Calculated properties

| compound | symmetry | method | result |
|---|---|---|---|
| MnNiZn | I4mm | r2SCAN meta-GGA | ρ_calc 7.81 g/cm³; energy relative to competing phases 19 meV/atom; cohesion energy 3.33 eV/atom; DOS at EF 0.46 per eV per atom |
| LiV3O4 | P21 | r2SCAN+U | ρ_calc 4.92 g/cm³ |